First-principles data

formula, system, theory, Voronoi spin population of the atom [electrons]
c-Si, "boron–iron complex (B_Si–Fe_i), charge +1, spin 2, about Cs symmetry, nucleus: Si with 4 Si at 2.37 to 2.45 Å and 1 Fe at 2.49 Å, 2.49 Å from the atom with the most spin", r2SCAN on HSE06 geometries, 0.074